r²SCAN+D4 gives monoclinic Ag1 Ba1 Br2 I1 (space group C2/m) a formation energy of -1.71 eV/atom.